{"formula": "monoclinic NpBiF", "sg": "C2/m, monoclinic", "xc": "hybrid DFT (HSE06)", "theoretical band-gap energy [eV]": 0.00}
{"formula": "Sr3Rh4As4", "sg": "I-43m", "xc": "DFT (r2SCAN)", "average volume of strontium atoms by Bader partitioning [Å3]": 18.9, "average volume of rhodium atoms by Bader partitioning [Å3]": 20.4, "average volume of arsenic atoms by Bader partitioning [Å3]": 22.9}
{"formula": "tetragonal Al3SrGe", "sg": "I4mm, tetragonal", "xc": "DFT (r2SCAN)", "density of states at the Fermi energy [per eV per atom]": 0.49}
{"formula": "orthorhombic NiCo2", "sg": "Immm, orthorhombic", "xc": "DFT (r2SCAN)", "average partial charge on cobalt by Bader partitioning [e]": 0.08, "average partial charge on nickel by Bader partitioning [e]": -0.15}
{"formula": "orthorhombic Al3Ca2Ge", "sg": "Pmm2, orthorhombic", "xc": "DFT (r2SCAN)", "nearest-neighbour Al–Ge distance [Å]": 2.47, "nearest-neighbour spacing d(Al–Al) [Å]": 2.50, "nearest-neighbour Ca–Al distance [Å]": 3.32, "nearest-neighbour Ca–Ge distance [Å]": 3.33}
{"formula": "orthorhombic GaPtScGe", "sg": "Cmc2_1, orthorhombic", "xc": "DFT (r2SCAN)", "Re εr at 633 nm wavelength": 3.6, "Im(ε) at 633 nm": 21}
{"formula": "tetragonal Rh4La5Si10", "sg": "P4/mbm, tetragonal", "xc": "DFT (r2SCAN)", "occupation n_3p per Si atom": 2.7, "barycentre of the filled part of the Si 3p band referenced to the Fermi energy [eV]": -2.83}
{"formula": "rhombohedral Sc3MnNa3Se8", "sg": "R-3m, rhombohedral", "xc": "DFT (r2SCAN)", "energy above the convex hull [meV per atom]": 38, "cohesive energy Ec [eV/atom]": 4.16, "density [g/cm³]": 4.13}
{"formula": "trigonal RuRb3O5", "sg": "P3_121, trigonal", "xc": "DFT (r2SCAN)", "conduction-band density-of-states effective mass [m_0]": 13, "effective conduction band density of states (300 K) [cm⁻³]": 1.2e+21, "splitting between the lowest CB and the next like-spin CB [eV]": 0.00, "energy of the opposite-spin conduction band minimum above the CBM [eV]": 0.00, "hole density-of-states effective mass [m_0]": 13, "valence-band effective DOS at 300 K [cm⁻³]": 1.2e+21}
{"formula": "hexagonal Bi2AuY6", "sg": "P-62m, hexagonal", "xc": "r²SCAN+rVV10", "Drude plasma energy ħΩ_p [eV]": 2.16, "RMS Fermi velocity [×10⁵ m/s]": 2.92, "ρ·λ [×10⁻¹⁶ Ω m²]": 33.6, "lowest Drude plasma frequency [eV]": 1.36, "maximum plasma frequency [eV]": 3.22, "resistivity scaling figure of merit ρλ for the best axis [×10⁻¹⁶ Ω m²]": 16.0}
{"formula": "tetragonal Pd5MnP", "sg": "P4/mmm, tetragonal", "xc": "DFT (r2SCAN)", "elastic stiffness C11 [GPa]": 241, "elastic stiffness C12 [GPa]": 162, "elastic stiffness C13 [GPa]": 119, "elastic stiffness C33 [GPa]": 255, "elastic stiffness C44 [GPa]": 57.3, "elastic stiffness C66 [GPa]": 107}
{"formula": "triclinic C16H15AgClN3", "sg": "P-1, triclinic", "xc": "r²SCAN+rVV10", "average volume per atom [Å³/atom]": 10.2}